DFT results

Task: estimate the r²SCAN result for ilmenite cadmium metastannate (R-3).
Answer: lattice thermal conductivity along the most conductive direction at 300 K (dispersion-corrected r2SCAN) 9.16 W/m·K

Task: estimate the r2SCAN+rVV10 result for monoclinic diantimony trisulfide (P21/c).
Answer: lattice thermal conductivity along the most conductive direction at 300 K (dispersion-corrected r2SCAN) 3.1 W/m·K